First-principles data

- CsO₂Cl(100) surface (Cmcm, orthorhombic), 12.9 Å thick layer: GGA-PBEsol specific surface energy 0.2 J m-2
- In₅NP₂As₂(010) surface (Cm, monoclinic), 6.1 Å thick layer: r2SCAN+rVV10+SOC (remark: doubtful: it includes the strain energy of another functional's geometry) specific surface energy 0.8 J m-2
- half-Heusler TiNiSb(110) surface, 12.5 Å thick layer: BLYP (remark: doubtful: it includes the strain energy of another functional's geometry) specific surface energy 0.6 J m-2
- Ti₃Sb(100) surface (I4/mcm, tetragonal), 10.4 Å thick layer: r²SCAN specific surface energy 1.5 J m-2
- TiFeCoGa(110) surface (F-43m, cubic), 4.1 Å thick layer: r2SCAN+SOC (remark: doubtful) specific surface energy 2.1 J m-2
- Ti₂Ni(101) surface (I4/mcm, tetragonal), 13.2 Å thick layer: HSEsol (remark: doubtful: it includes the strain energy of another functional's geometry) specific surface energy 2.3 J m-2
- IrNi₅(010) surface (Cm, monoclinic), 6.4 Å thick layer: PET-OMat-S (machine-learned potential) specific surface energy 2.4 J m-2
- NbIrIn(10-10) surface (P-62m, hexagonal), 13.3 Å thick layer: GGA-PBEsol specific surface energy 2.1 J m-2
- BeP₂(001) surface (P2₁/c, monoclinic), 6.9 Å thick layer: GGA-PBEsol specific surface energy 1.1 J m-2
- Ta2WMo (P4mm), (110) surface, 9.0 Å film: PET-OMAD-S (machine-learned potential) specific surface energy 3.0 J m-2
- CaZn₂Si₂(100) surface (I4/mmm, tetragonal), 8.3 Å thick layer: HSE (remark: doubtful: it includes the strain energy of another functional's geometry) specific surface energy 0.9 J m-2
- MnFe₄PtNi₄(110) surface (P4mm, tetragonal), 7.2 Å thick layer: BEEF-vdW (remark: doubtful: it includes the strain energy of another functional's geometry) specific surface energy 1.9 J m-2
- BaSr2Ag6 (P6/mmm), (10-10) surface, 7.1 Å film: PET-OMat-S (machine-learned potential) specific surface energy 0.6 J m-2
- Na₅HCl₄(11-20) surface (R-3m, rhombohedral), 7.8 Å thick layer: PBEsol+D3 (remark: doubtful: it includes the strain energy of another functional's geometry) specific surface energy 0.5 J m-2
- HfNbCSn (P-3m1), (11-20) surface, 6.5 Å film: GGA-PBEsol specific surface energy 2.3 J m-2
- YAu₄Sn(101) surface (P4/mmm, tetragonal), 13.5 Å thick layer: LDA (remark: doubtful: it includes the strain energy of another functional's geometry) specific surface energy 1.4 J m-2
- MgInSnBi (P4mm), (110) surface, 14.6 Å film: LDA (remark: doubtful: it includes the strain energy of another functional's geometry) specific surface energy 0.5 J m-2
- Zr₂MoN₃(100) surface (C2/m, monoclinic), 17.1 Å thick layer: MACE-MPA-0 (machine-learned potential) specific surface energy 1.7 J m-2
- TaNbC₂(001) surface (I4₁/amd, tetragonal), 8.9 Å thick layer: PET-OMAD-S (machine-learned potential) specific surface energy 1.5 J m-2
- Ba2RhPdGa (P4/nmm), (101) surface, 8.5 Å film: GGA-PBEsol specific surface energy 0.7 J m-2
- WMo₆(101) surface (I4/mmm, tetragonal), 9.3 Å thick layer: optB88-vdW (remark: doubtful: it includes the strain energy of another functional's geometry) specific surface energy 3.5 J m-2
- Sc2CSe (R3m), (11-20) surface, 5.6 Å film: optB86b-vdW (remark: doubtful: it includes the strain energy of another functional's geometry) specific surface energy 0.9 J m-2
- InMnI₃(001) surface (C2/m, monoclinic), 10.6 Å thick layer: optB88-vdW (remark: not the ground state; doubtful: it includes the strain energy of another functional's geometry) specific surface energy 0.2 J m-2
- In3AsSb2 (C2/m), (100) surface, 9.1 Å film: GGA-PBEsol specific surface energy 0.4 J m-2
- Y₂HfP₃(001) surface (I4/mmm, tetragonal), 16.3 Å thick layer: r2SCAN+SOC (remark: doubtful: it includes the strain energy of another functional's geometry) specific surface energy 0.8 J m-2
- VWMoRu(110) surface (F-43m, cubic), 4.3 Å thick layer: r2SCAN+SOC specific surface energy 2.8 J m-2
- YAg₂Al(110) surface (Fm-3m, cubic), 11.9 Å thick layer: HISS (remark: doubtful: it includes the strain energy of another functional's geometry) specific surface energy 1.2 J m-2
- ScAgGa(100) surface (Immm, orthorhombic), 6.7 Å thick layer: HISS (remark: doubtful: it includes the strain energy of another functional's geometry) specific surface energy 1.5 J m-2
- NiCuSn₂(10-10) surface (P-3m1, trigonal), 13.9 Å thick layer: GGA-PBEsol specific surface energy 1.2 J m-2
- MgV₂O₆(001) surface (C2/c, monoclinic), 8.1 Å thick layer: GGA-PBEsol specific surface energy 0.8 J m-2
- TiNiCu₂(010) surface (P2₁/m, monoclinic), 7.5 Å thick layer: r2SCAN+rVV10 specific surface energy 2.3 J m-2
- Ti₂Se(100) surface (C2/m, monoclinic), 6.9 Å thick layer: r2SCAN+SOC (remark: doubtful: it includes the strain energy of another functional's geometry) specific surface energy 1.0 J m-2